{"compound": "KSrBiI6", "space_group": "P312", "method": "DFT (r2SCAN)", "remark": "doubtful", "reciprocal of the direction-averaged inverse hole effective mass [m0]": 2.278}
{"compound": "NaCd2GaSe2S2", "space_group": "Fmm2", "method": "r2SCAN+D3(BJ)", "reciprocal of the direction-averaged inverse hole effective mass [m0]": 0.448, "highest Γ-point phonon frequency of the simulation cell [cm^-1]": 349.0, "ΔH_mix relative to NaCd2GaS4 (I-42m) and NaCd2GaSe4 (I-42m) [meV atom⁻¹]": 3.271}
{"compound": "Sc2Al3N5", "space_group": "Imm2", "method": "optB88-vdW", "remark": "doubtful", "reciprocal of the direction-averaged inverse hole effective mass [m0]": 4.617}
{"compound": "K2H2Te", "space_group": "C2/c", "method": "DFT-LDA", "reciprocal of the direction-averaged inverse hole effective mass [m0]": 2.620}
{"compound": "InGaB2N4", "space_group": "I-42m", "method": "r2SCAN+rVV10", "reciprocal of the direction-averaged inverse hole effective mass [m0]": 0.480}
{"compound": "CuAuZnSiSe4", "space_group": "I-4", "method": "BEEF-vdW", "remark": "doubtful: the gap is so narrow that the bands may be inverted", "reciprocal of the direction-averaged inverse hole effective mass [m0]": 0.125}
{"compound": "SrSb2HfO6", "space_group": "R3", "method": "DFT (r2SCAN)", "remark": "doubtful", "reciprocal of the direction-averaged inverse hole effective mass [m0]": 3.716}
{"compound": "RbNa2AgS2", "space_group": "Pnnm", "method": "DFT (PBEsol)", "reciprocal of the direction-averaged inverse hole effective mass [m0]": 1.721, "modulus of rigidity (Hill average) [GPa]": 7.96, "Young's modulus (Voigt–Reuss–Hill average) [GPa]": 20.12, "highest Γ-point phonon frequency of the simulation cell [cm^-1]": 357.8, "isotropic Poisson ratio (VRH)": 0.264, "longitudinal acoustic velocity (polycrystalline average) [km/s]": 2.848}
{"compound": "Hg2Zn4S5Se", "space_group": "R3m", "method": "DFT (r2SCAN)", "reciprocal of the direction-averaged inverse hole effective mass [m0]": 0.393}
{"compound": "K4AuHCl2", "space_group": "P2/m", "method": "mTASK", "remark": "doubtful", "reciprocal of the direction-averaged inverse hole effective mass [m0]": 9.043}
{"compound": "K2H6SiO6", "space_group": "R-3", "method": "TASK", "remark": "doubtful", "reciprocal of the direction-averaged inverse hole effective mass [m0]": 6.590}
{"compound": "ZnCd2O3", "space_group": "Cmc2_1", "method": "DFT (r2SCAN)", "reciprocal of the direction-averaged inverse hole effective mass [m0]": 0.239, "highest Γ-point phonon frequency of the simulation cell [cm^-1]": 529.0, "ΔH_mix relative to ZnO (P63mc) and CdO (P63mc) [meV atom⁻¹]": -0.369}
{"compound": "Sr2RuGaO6", "space_group": "Fm-3m", "method": "SCAN+rVV10", "remark": "not the ground state", "reciprocal of the direction-averaged inverse hole effective mass [m0]": 1.794, "maximum atom-resolved spin moment [Bohr magnetons]": 1.964}
{"compound": "HgAs2S4", "space_group": "C2/m", "method": "WC", "reciprocal of the direction-averaged inverse hole effective mass [m0]": 0.889}
{"compound": "Cs2Rb2AuIBr2", "space_group": "Cmmm", "method": "DFT (r2SCAN)", "remark": "doubtful: two programs disagree under PBEsol", "reciprocal of the direction-averaged inverse hole effective mass [m0]": 1.802}
{"compound": "Ag3SbS2Te2", "space_group": "C2", "method": "DFT (r2SCAN)", "remark": "doubtful: the gap is so narrow that the bands may be inverted", "reciprocal of the direction-averaged inverse hole effective mass [m0]": 0.610}
{"compound": "Zn2SiO4", "space_group": "I-42m", "method": "HLE17", "reciprocal of the direction-averaged inverse hole effective mass [m0]": 2.411}
{"compound": "Al2BN2P", "space_group": "Imm2", "method": "SCAN", "reciprocal of the direction-averaged inverse hole effective mass [m0]": 0.463}
{"compound": "K2CuF2Br2", "space_group": "C2/m", "method": "DFT (r2SCAN)", "remark": "doubtful", "reciprocal of the direction-averaged inverse hole effective mass [m0]": 1.526}
{"compound": "Sr2H2BrI", "space_group": "P4mm", "method": "DFT (PBEsol)", "reciprocal of the direction-averaged inverse hole effective mass [m0]": 0.613, "modulus of rigidity (Hill average) [GPa]": 18.57, "Young's modulus (Voigt–Reuss–Hill average) [GPa]": 45.96, "elastic stiffness constant C11 [GPa]": 68.60, "elastic stiffness constant C12 [GPa]": 18.51}
{"compound": "As2SiO5", "space_group": "Cmc2_1", "method": "DFT (PBEsol)", "reciprocal of the direction-averaged inverse hole effective mass [m0]": 4.195}
{"compound": "KLaPbF6", "space_group": "P3", "method": "r2SCAN+rVV10", "remark": "doubtful", "reciprocal of the direction-averaged inverse hole effective mass [m0]": 2.537}
{"compound": "BeZn5SSe5", "space_group": "Pm", "method": "DFT-LDA", "reciprocal of the direction-averaged inverse hole effective mass [m0]": 0.267}
{"compound": "RbRhS2", "space_group": "R3m", "method": "rev-vdW-DF2", "reciprocal of the direction-averaged inverse hole effective mass [m0]": 1.283}